Relaxed structures from a DFT study of these cases:
- cleavage on the (110) plane of BaSnO3 (Pm-3m); cubic perovskite structure
- the (110) surface of BaSnO3 (Pm-3m); cubic perovskite structure

They can include metastable forms, forms that only their symmetry keeps from distorting, and reference structures, such as a clean host or a free molecule. Many lattices were held, and may come from another functional. Learned potentials proposed many of the starting structures, and made any amorphous part.

A slab (6 Ba, 18 O and 6 Sn atoms), relaxed in r2SCAN with the first 8 atoms held:
30
Lattice="4.133 0 0 0 5.845 0 0 0 30" pbc="T T F"
Ba 0 0 13.556
O 0 2.922 13.556
Sn 2.066 2.922 13.556
O 2.066 1.461 15.017
O 2.066 4.384 15.017
O 0 0 16.479
Sn 2.066 0 16.479
Ba 0 2.922 16.479
O 2.066 4.453 6.541
Ba 0 5.703 7.501
O 0 2.653 7.708
Sn 2.066 2.974 7.798
O 2.066 1.282 8.959
O 2.066 4.217 9.386
O 0 0.003 10.623
Sn 2.066 5.833 10.616
Ba 0 2.889 10.668
O 2.066 1.502 12.028
O 2.066 4.436 12.164
O 2.066 1.513 17.873
O 2.066 4.426 18.005
O 0 2.926 19.413
Sn 2.066 2.913 19.418
Ba 0 5.813 19.369
O 2.066 1.303 20.656
O 2.066 4.217 21.067
Sn 2.066 0.055 22.24
O 0 5.575 22.332
Ba 0 2.786 22.531
O 2.066 1.536 23.496

A slab (12 Ba, 36 O and 12 Sn atoms), relaxed in r2SCAN with the first 16 atoms held:
60
Lattice="0 5.845 0 -8.2661 0 0 0 0 30" pbc="T T F"
Ba -4.133 0 13.556
Ba 0 0 13.556
Sn -6.2 2.922 13.556
O -4.133 2.922 13.556
Sn -2.067 2.922 13.556
O 0 2.922 13.556
O -6.2 1.461 15.017
O -2.067 1.461 15.017
O -6.2 4.384 15.017
O -2.067 4.384 15.017
Sn -6.2 0 16.479
O -4.133 0 16.479
Sn -2.067 0 16.479
O 0 0 16.479
Ba -4.133 2.922 16.479
Ba 0 2.922 16.479
O -6.2 4.457 6.546
O -2.067 4.457 6.546
Ba -4.133 5.705 7.509
Ba 0 5.705 7.509
O -4.133 2.652 7.709
O 0 2.652 7.709
Sn -6.2 2.976 7.8
Sn -2.067 2.976 7.8
O -6.2 1.289 8.968
O -2.067 1.289 8.968
O -6.2 4.22 9.387
O -2.067 4.22 9.387
O -4.133 0.002 10.623
O 0 0.002 10.623
Sn -6.2 5.834 10.619
Sn -2.067 5.834 10.619
Ba -4.133 2.89 10.669
Ba 0 2.89 10.669
O -6.2 1.504 12.028
O -2.067 1.504 12.028
O -6.2 4.439 12.167
O -2.067 4.439 12.167
O -6.2 1.517 17.868
O -2.067 1.517 17.868
O -6.2 4.427 18.007
O -2.067 4.427 18.007
Sn -6.2 2.912 19.416
O -4.133 2.925 19.412
Sn -2.067 2.912 19.416
O 0 2.925 19.412
Ba -4.133 5.813 19.366
Ba 0 5.813 19.366
O -6.2 1.297 20.648
O -2.067 1.297 20.648
O -6.2 4.212 21.067
O -2.067 4.212 21.067
Sn -6.2 0.054 22.235
Sn -2.067 0.054 22.235
O -4.133 5.575 22.326
O 0 5.575 22.326
Ba -4.133 2.783 22.526
Ba 0 2.783 22.526
O -6.2 1.534 23.489
O -2.067 1.534 23.489

A slab (12 Ba, 36 O and 12 Sn atoms), relaxed in r2SCAN with the first 16 atoms held:
60
Lattice="0 5.845 0 -8.2661 0 0 0 0 30" pbc="T T F"
Ba -4.133 0 13.556
Ba 0 0 13.556
Sn -6.199 2.922 13.556
O -4.133 2.922 13.556
Sn -2.066 2.922 13.556
O 0 2.922 13.556
O -6.199 1.461 15.017
O -2.066 1.461 15.017
O -6.199 4.383 15.017
O -2.066 4.383 15.017
Sn -6.199 0 16.478
O -4.133 0 16.478
Sn -2.066 0 16.478
O 0 0 16.478
Ba -4.133 2.922 16.478
Ba 0 2.922 16.478
O -6.199 1.266 6.521
O -2.066 4.578 6.521
Ba -4.133 0 7.519
Ba 0 0 7.519
Sn -6.199 2.739 7.788
O -4.133 2.922 7.765
O 0 2.922 7.765
Sn -2.066 3.106 7.788
O -2.066 1.331 8.893
O -6.199 4.513 8.893
O -6.199 1.605 9.433
O -2.066 4.239 9.433
O -4.133 0 10.603
Sn -2.066 0.009 10.614
O 0 0 10.603
Sn -6.199 5.835 10.614
Ba -4.133 2.922 10.659
Ba 0 2.922 10.659
O -2.066 1.535 12
O -6.199 4.309 12
O -6.199 1.37 12.19
O -2.066 4.475 12.19
O -6.199 1.552 17.844
O -2.066 4.292 17.844
O -2.066 1.387 18.034
O -6.199 4.458 18.034
Ba -4.133 0 19.375
Ba 0 0 19.375
Sn -6.199 2.932 19.419
O -4.133 2.922 19.431
Sn -2.066 2.913 19.419
O 0 2.922 19.431
O -6.199 1.317 20.601
O -2.066 4.528 20.601
O -2.066 1.59 21.141
O -6.199 4.254 21.141
Sn -6.199 0.183 22.246
Sn -2.066 5.661 22.246
O -4.133 0 22.269
O 0 0 22.269
Ba -4.133 2.922 22.515
Ba 0 2.922 22.515
O -6.199 1.656 23.513
O -2.066 4.189 23.513

A slab (12 Ba, 36 O and 12 Sn atoms), relaxed in r2SCAN with the first 16 atoms held:
60
Lattice="0 5.845 0 -8.2661 0 0 0 0 30" pbc="T T F"
Ba -4.132 0 13.556
Ba 0.001 0 13.556
Sn -6.199 2.922 13.556
O -4.132 2.922 13.556
Sn -2.066 2.922 13.556
O 0.001 2.922 13.556
O -6.199 1.461 15.018
O -2.066 1.461 15.018
O -6.199 4.383 15.018
O -2.066 4.383 15.018
Sn -6.199 0 16.479
O -4.132 0 16.479
Sn -2.066 0 16.479
O 0.001 0 16.479
Ba -4.132 2.922 16.479
Ba 0.001 2.922 16.479
O -6.199 1.267 6.528
O -2.066 4.577 6.528
Ba -4.132 0 7.522
Ba 0.001 0 7.522
Sn -6.199 2.74 7.794
O -4.132 2.922 7.771
O 0.001 2.922 7.771
Sn -2.066 3.104 7.794
O -2.066 1.327 8.892
O -6.199 4.517 8.892
O -6.199 1.609 9.442
O -2.066 4.235 9.442
O -4.132 0 10.606
Sn -2.066 0.011 10.616
O 0.001 0 10.606
Sn -6.199 5.833 10.616
Ba -4.132 2.922 10.664
Ba 0.001 2.922 10.664
O -2.066 1.542 11.991
O -6.199 4.302 11.991
O -6.199 1.362 12.202
O -2.066 4.482 12.202
O -2.066 1.559 17.834
O -6.199 4.285 17.834
O -6.199 1.38 18.044
O -2.066 4.464 18.044
Ba -4.132 0 19.371
Ba 0.001 0 19.371
Sn -6.199 2.911 19.419
O -4.132 2.922 19.429
Sn -2.066 2.933 19.419
O 0.001 2.922 19.429
O -2.066 1.312 20.593
O -6.199 4.532 20.593
O -6.199 1.594 21.143
O -2.066 4.25 21.143
Sn -2.066 0.182 22.241
Sn -6.199 5.662 22.241
O -4.132 0 22.264
O 0.001 0 22.264
Ba -4.132 2.922 22.514
Ba 0.001 2.922 22.514
O -2.066 1.654 23.507
O -6.199 4.19 23.507
